First-principles data

An In atom (bonded to 5 O; 2.76 Å from the defect) at interstitial H (charge +1; as a hydroxyl; nearest metals In at 2.8 Å, Zn at 2.9 Å, In at 3.0 Å, Zn at 3.0 Å and In at 3.1 Å) in low-density non-crystalline InGaZnO$_4$ (mass density 5.24 g/cm³) was studied in LAK on r2SCAN geometries (remark: such values missed their lab check, which had only other elements; a learned potential made the glass; includes a lasting rearrangement of the glass), where its quadrupole coupling C_Q of ¹¹⁵In equals 179 MHz.